First-principles data

## Ba2SrPbTeS3 in No. 6
vdW-DF-cx results
alloy formation enthalpy from the P2/m parent compounds Ba2SrPbTe4 and Ba2SrPbS4: 28.35 meV/atom

## Ba2SrPbTe2S2 in P2/m
LDA (VWN) results
remark: doubtful: it includes the strain energy of another functional's geometry
alloy formation enthalpy from the P2/m parent compounds Ba2SrPbTe4 and Ba2SrPbS4: 79.85 meV/atom